Simulation summary

compound & case & theory & remark & θeq at 200 °C and 10 Pa NH3 [per nm²] & θeq at 300 °C and 10 Pa NH3 [per nm²] & θeq at 400 °C and 10 Pa NH3 [per nm²] \\
\hline
an adlayer of NH3 on Ru(10-11) & 0.93 nm² cell & harmonic free energies on RPBE//rev-vdW-DF2 & rough, and ignores reactions & 0.0 & 0.0 & 0.0 \\